Hf3TaC4 (R-3m) was studied in DFT-PBE, where its lattice constant a equals 3.256 Å and its lattice constant c equals 31.97 Å.

Within DFT (LDA), a neutral Si-on-C antisite in Si2CGe (P3m1, no. 156) (36-atom cell) is found to have a density of states within about 0.4 eV of the Fermi level of 0.207 states/eV per atom.

Ni replacing Co in CsCo2As2 (I4/mmm, no. 139) (1 in 10) was studied in PET-OMat-S (machine-learned potential), where its substitution energy equals 0.15 eV.

MgCd3HgTe5(100) (Imm2, no. 44) (4.7 Å film) was studied in DFT-PBE, where its ionization potential equals 5.37 eV.

A neutral As vacancy in In3P2As (I-4m2) (30-atom cell) was studied in optB88-vdW (remark: doubtful), where its net spin moment of the cell equals 0.139 μB and its largest spin moment on one atom equals 0.015 μB.

P replacing Se in ordered MgSe0.25Te0.75 (P-4m2, no. 115) (1 in 4) was studied in LAK, where its net spin moment of the cell equals 1 μB and its largest spin moment on one atom equals 0.323 μB.

Within DFT-PBEsol, NbC(110) (F-43m, no. 216) (10.2 Å film) is found to have a surface energy of 2.20 J/m². Experiment gives NbC (Fm-3m) a mean surface energy of 2.35 J/m².

In3PAs2 (P3m1, no. 156) was studied in DFT-PBE, where its volume equals 28.6 Å³ per atom.

Within DFT-PBE, a (010) slab of brookite (TiO2) (9.3 Å film) is found to have a surface energy of 0.80 J/m². As measured, TiO2 (brookite, Pbca) has a mean surface energy of 1 J/m² (calorimetry).

The (11-20) surface of ZrTiGe2 (P-6m2) (5.9 Å film) was studied in DFT-PBEsol, where its density of states within about 0.2 eV of the Fermi level equals 0.706 states/eV per atom.

MgZn2O3(010) (Imm2, no. 44) (9.8 Å film) was studied in DFT-PBE, where its surface energy equals 0.90 J/m².

The (001) surface of θ-Al2O3 (C2/m) (11.0 Å film) was studied in HSE06@PBE, where its calculated smallest direct gap equals 4.520 eV. Measurements on bulk Al2O3 (α (sapphire), R-3c) find a band gap of 8.8 eV.

Within SevenNet-0 (machine-learned potential), the (110) surface of In (Im-3m) (16.2 Å film) is found to have a surface energy of 0.22 J/m². Experimentally, In (I4/mmm) has a mean surface energy of 0.63 J/m² (generally measured just below the melting point).

YHg(110) (Pm-3m, no. 221) (15.6 Å film) was studied in DFT-PBEsol (remark: doubtful), where its density of states within about 0.2 eV of the Fermi level equals 1.123 states/eV per atom.

Within PET-OMat-S (machine-learned potential), Al substituting for Si (site 4 of 4) in SnSi4C5 (R3m) (1 in 16) is found to have a substitution energy of 0.96 eV.

The (110) surface of HfCo2Si (P4/mmm) (5.9 Å film) was studied in DFT-PBE, where its density of states within about 0.2 eV of the Fermi level equals 0.755 states/eV per atom.

Within DFT-PBEsol, the (11-20) surface of AlBN2 (P3m1) (4.3 Å film) is found to have an electron affinity of 3.14 eV.

Within DFT-PBE, the (10-10) surface of Al2Cu (P-3m1) (10.0 Å film) is found to have a mean distance to the nearest neighbour of 2.511 Å, a distance between the film's outermost nuclei of 8.771 Å and a shortest distance between two atoms of 2.485 Å.

Within DFT (LDA), the (100) surface of NbAs2 (C2/m) (16.4 Å film) (remark: doubtful: it includes the strain energy of another functional's geometry) is found to have a surface energy of 1.74 J/m².

BiSbSe3(100) (Pnma, no. 62) (5.8 Å film) was studied in PW91 (remark: doubtful: it includes the strain energy of another functional's geometry), where its surface energy equals 0.04 J/m².

ordered Si1.5Ge0.5C(100) (C2, no. 5) (10.2 Å film) was studied in PET-OMat-S (machine-learned potential), where its surface energy equals 0.93 J/m².

Within SevenNet-0+D3(BJ) (machine-learned potential), α-PbO2-type GeO2 is found to have an energy of formation of -1.73 eV per atom. In the lab, GeO2 (phase not stated) shows a formation enthalpy of -580 kJ/mol, or -2.004 eV/atom (298 K).

Within rVV10, a sheet of SnSb2Te4 (R-3m) (1 layer) is found to have a calculated band gap of 0.62 eV.

Cu3In2AlO6(100) (C2/m, no. 12) (21.1 Å film) was studied in DFT-PBEsol, where its electron affinity equals 5.53 eV.

GdYSb2 (R-3m) was studied in PET-OMat-S (machine-learned potential), where its volume equals 30.4 Å³ per atom.

Within SevenNet-l3i5 (machine-learned potential), BaSrZr2O6 (Pmn21) is found to have a transverse speed of sound in a polycrystal of 3.665 km/s and an elastic Debye temperature of 494.0 K.

ZrMoN2 (P-6, no. 174) was studied in DFT-r2SCAN (remark: doubtful), where its density of states within about 0.4 eV of the Fermi level equals 0.252 states/eV per atom.

Ba2Mg(101) (I4/mcm, no. 140) (11.2 Å film) was studied in DFT-PBEsol, where its density of states within about 0.2 eV of the Fermi level equals 1.557 states/eV per atom.

RhTaO4 (I4_1md, no. 109) was studied in SevenNet-l3i5+D3(BJ) (machine-learned potential), where its energy of formation equals -1.94 eV per atom.

The (110) surface of YPtZn (I4mm) (12.4 Å film) was studied in DFT-PBEsol, where its work function equals 3.61 eV.

The neutral Al vacancy (site 2 of 2) in InGaAl2N4 (P222_1, no. 17) (32-atom cell) was studied in DFT-PBE, where its net spin moment of the cell equals 3 μB and its largest spin moment on one atom equals 0.472 μB.

NaLiTa2O6 (Cmmm, no. 65) was studied in MACE-MPA-0 (machine-learned potential), where its volume equals 12.0 Å³ per atom.